V₃O₅F in P1̄, triclinic by HSE06 hybrid DFT -> calculated bandgap 1.71 eV
InVMo2O8 in P-3m1 by HSE06 hybrid DFT -> calculated bandgap 2.75 eV
RhBa₆O₂ in P1̄, triclinic by r2SCAN+rVV10 -> calculated bandgap 0.00 eV
Hg5Te4S in R3m by HSE06 hybrid DFT -> calculated bandgap 0.00 eV
BiSnY₄Se₂ in P2/m, monoclinic by r2SCAN+rVV10 -> calculated bandgap 0.00 eV
TiP₂S₆ in R3, rhombohedral by HSE06 hybrid DFT -> calculated bandgap 2.14 eV
Zn₃PdBa₂ in Fmmm, orthorhombic by r2SCAN meta-GGA -> calculated bandgap 0.00 eV
sodium trisilicate (Na₂Si₃O₇) in C2/c, monoclinic by HSE06 hybrid DFT -> calculated bandgap 6.82 eV